DFT results

| formula | case | functional | remark | result |
|---|---|---|---|---|
| amorphous SiO2 with 4.1 OH per nm² | band of the C-C stretch of CH3 bonded to C (mixed with the rock of CH3 bonded to C; the higher in wavenumber of 2 such; 2 modes per cell) at the reacting site after the step O-H* + SiMe3(NEt2) → O-SiMe2(NEt2)* + CH4, 1.5 nm² cell | rev-vdW-DF2 | one small patch, and a learned potential made the glass; the product may have lower forms | mean length of the bonds involved in the stretch 1.529 Å |
| hydroxylated monoclinic HfO2(-111) surface bearing 2.3 terminal OH and 2.3 bridging OH per nm² | reaction O-H* + SiI4 → O-SiI3* + HI (first ligand exchange), cell area 1.31 nm² | RPBE//r²SCAN+rVV10 | r2SCAN+rVV10 missed its lab check on barriers; a higher saddle may lie on the way; the reference surface relaxed to a lower form; the saddle may be that of another motion; the surface rearranged as it relaxed | ΔE‡ from an intermediate 0.40 eV; energy of the activated complex with the isolated reactants taken as zero 0.57 eV; backward barrier from an intermediate 0.89 eV; overall barrier E_b (biggest climb from any state to a downstream state, up to and including desorption) 0.57 eV |